Calculated properties

At the DD-PBE0 level, fluorine incorporated in place of oxygen in an amorphous oxide of In, Ga and Zn in the atomic ratio 1:1:2 (O site, d(O–Ga) = 1.79, 1.85 Å and d(O–Zn) = 1.94 Å in the pristine structure, EF = E_CBM, chemical potentials from ½F₂ and ½O₂) (remark: a learned potential made the glass; not checked against measurements; one site in one model; it settled at another place or with other bonds) shows a formation energy in charge state +1 of -0.14 eV. According to HISS, an O vacancy near the interface of Al2O3 on Ga-terminated GaAs(001) (5.9 Å into the amorphous Al2O3 from interface 2, the lower cation-terminated (001) face of GaAs against Al2O3, at a site bonded to 3 Al, Fermi level at the VBM of GaAs, against O2 molecules) (remark: one site in one model; not checked against measurements) has a defect formation energy in charge state +1 of 5.47 eV and a defect formation energy in charge state 0 of 6.67 eV. According to RPBE//rev-vdW-DF2, Al(N(CH3)2)3Cl adsorbed on Al/Cu-terminated θ-CuAl2(101) (remark: the same calculation in rev-vdW-DF2 missed its lab check; the surface itself rearranges) has a formation energy (reference states: Al(s), CH₄(g), NH₃(g), HCl(g), H₂(g)) of 4.87 eV. According to r2SCAN+rVV10, an O vacancy near the interface of amorphous HfO2 on monolayer WSe2 (2.0 Å into the amorphous HfO2 from interface 1, at a site bonded to 3 Hf, Fermi level at the VBM of monolayer WSe2, against O2 molecules) (remark: one site in one model; not checked against measurements) has a defect formation energy in charge state +1 of 5.47 eV and a defect formation energy in charge state 0 of 6.86 eV. At the optB88-vdW//rev-vdW-DF2 level, COH on the Al/Ru-terminated (110) surface of RuAl (remark: the same calculation in rev-vdW-DF2 missed its lab check) shows a formation energy relative to CH₄(g), H₂O(g) and H₂(g) of 0.96 eV. At the PBEsol on r2SCAN geometries level, a neutral Ni vacancy defect in nickel silicide Ni₂Si (space group Pnma, No. 62) (remark: not checked against measurements) shows an E_form vs. elemental bulk Ni of 1.26 eV. At the r2SCAN meta-GGA level, an oxygen vacancy near the a-Al₂O₃/β-Ga₂O₃(2̄01) interface (1.4 Å into the amorphous Al2O3 from interface 1, at a site bonded to 3 Al, Fermi level at the VBM of β-Ga2O3, against O2 molecules) (remark: one site in one model; a lower structure may be missing; not checked against measurements) shows a defect formation energy in charge state +2 of 1.30 eV. At the r2SCAN meta-GGA level, interstitial H near the a-La₂O₃/a-SiO₂ interface (1.6 Å into amorphous La₂O₃ from interface 2, bonded to 1 La + 1 O at charge +1 and to 3 La at charge -1, EF at the VBM of amorphous La₂O₃, vs H₂ molecules) (remark: one site in one model; not checked against measurements) shows a defect formation energy in charge state +1 of -2.60 eV and a defect formation energy in charge state -1 of 2.32 eV. According to HSE06 hybrid DFT, arsenic vacancy near the interface of (110)-oriented In₀.₅Ga₀.₅As with Al₂O₃ (3.1 Å into the In0.5Ga0.5As from interface 1, the upper (110) face of In0.5Ga0.5As against Al2O3, at a site bonded to 2 Ga + 2 In, Fermi level at the VBM of In0.5Ga0.5As, against grey As) (remark: one site in one model; not converged with the cell's size; not checked against measurements) has a defect formation energy in charge state +1 of 1.35 eV. At the r2SCAN+rVV10//rev-vdW-DF2 level, Al(CH3CH(CH2)CH3)(acac) adsorbed on Al/Cu-terminated η2-CuAl(001) (axes b < c < a) (acac: acetylacetonate) (remark: the same calculation in rev-vdW-DF2 missed its lab check) shows a formation energy taking Al(s), CH₄(g), H₂O(g) and H₂(g) as the reference states of 4.56 eV. At the r2SCAN+rVV10//rev-vdW-DF2 level, atomic H adsorbed on Ru/Si-terminated CsCl-type RuSi(110) precovered with 14.4 Si per nm² (0.97 nm² cell) (remark: the same calculation in rev-vdW-DF2 missed its lab check on clean surfaces; the surface itself rearranges) shows a formation energy w.r.t. H₂ gas of -0.23 eV and a ΔE_ads relative to the clean surface (positive = weaker adsorption) of 0.05 eV. At the rev-vdW-DF2 level, atomic O adsorbed on Rh(211) precovered with 1.7 (EtCp) per nm² (1.78 nm² cell) (remark: this method missed its lab check on clean surfaces) shows a ΔE_form (ref. H₂O(g) and H₂(g)) of -0.07 eV. According to HSE06 hybrid DFT, V_O near the interfaces of a ZrO₂/SiO₂ bilayer on Si(001) (2.7 Å into the amorphous SiO2 from interface 3, the second interface of SiO2 with ZrO2, at a site bonded to 1 Si + 1 Zr, Fermi level at the VBM of Si, against O2 molecules) (remark: one site in one model; includes a wider rearrangement of the stack; not checked against measurements) has a defect formation energy in charge state +2 of 5.41 eV. According to r2SCAN meta-GGA, F interstitial in amorphous In-Zn-O (In:Zn = 1:1) (site where it relaxes to a fluoride ion in the -1 charge state, F coordinated to Zn (2.06 Å) and In (2.12 Å), Fermi level at the CBM, relative to ½F₂) (remark: a learned potential made the glass; not checked against measurements; one site in one model; includes a lasting rearrangement of the glass) has a formation energy in charge state -1 of -3.37 eV. At the r2SCAN meta-GGA level, fluorine incorporated in place of oxygen in an amorphous oxide of In, Ga and Zn in the atomic ratio 5:1:3 (O site with d(O–Zn) = 1.99, 2.12 Å and d(O–In) = 2.08, 2.19 Å in the defect-free cell, εF at CBM, μ = ½E(F₂) and ½E(O₂)) (remark: a learned potential made the glass; not checked against measurements; one site in one model; may include the glass's own relaxation) shows a formation energy in charge state +1 of -1.42 eV. At the r2SCAN+rVV10//rev-vdW-DF2 level, SiBrI₂ adsorbate on the Si-terminated (021) surface of ZrSi₂ (axis setting c < a < b) (remark: the same calculation in rev-vdW-DF2 missed its lab check; some starts fell apart, so it may be short-lived) shows a formation energy ΔEf with respect to gaseous HBr, SiH₄, HI and H₂ of -3.65 eV.